- amorphous InGaZnO4 (cooled at 3 K/ps), O atom (bonded to 1 In, 1 Ga and 1 Zn; 3.37 Å from the defect) at an O vacancy (charge +2; the missing O was bonded to 2 In and 1 Ga; nearest metals In at 2.0 Å, Ga at 2.1 Å, Ga at 2.5 Å, In at 2.7 Å and Ga at 3.3 Å): LAK on r2SCAN geometries (remark: such values missed their lab check; a learned potential made the glass) NQCC C_Q for ¹⁷O 3.97 MHz
- amorphous gallium-zinc oxide (2:1 Ga:Zn), O atom (bonded to 1 Ga and 2 Zn; 3.53 Å from the defect) at an O vacancy holding two H (charge +2; as one H on metal and a hydroxyl; the missing O was bonded to 2 Ga and 2 Zn; nearest metals Ga at 1.7 Å, Ga at 2.3 Å, Zn at 2.4 Å, Zn at 2.5 Å and Ga at 3.5 Å): r²SCAN (remark: such values missed their lab check; a learned potential made the glass) NQCC C_Q for ¹⁷O 4.30 MHz, quadrupole asymmetry parameter η 0.69
- amorphous gallium-zinc oxide (1:2 Ga:Zn), O atom (bonded to 1 Ga and 3 Zn at 1.85 to 2.13 Å), defect-free, quenched sample 5: LAK on r2SCAN geometries (remark: such values missed their lab check; a learned potential made the glass; the sign means little, as η is near 1) NQCC C_Q for ¹⁷O -2.65 MHz
- amorphous oxide with a metal composition of In:Ga:Zn = 1:1:4, O atom (bonded to 1 In and 3 Zn; 3.74 Å from the defect) at interstitial H (charge -1; as a hydroxyl; nearest metals Zn at 2.3 Å, Zn at 2.5 Å, Zn at 2.5 Å, Zn at 2.6 Å and Zn at 2.9 Å): r²SCAN (remark: such values missed their lab check; a learned potential made the glass; metals trap two of the electrons, and in HSE06 such forms are almost never as stable as charge +1; includes a lasting rearrangement of the glass) NQCC C_Q for ¹⁷O -1.90 MHz, quadrupole asymmetry parameter η 0.52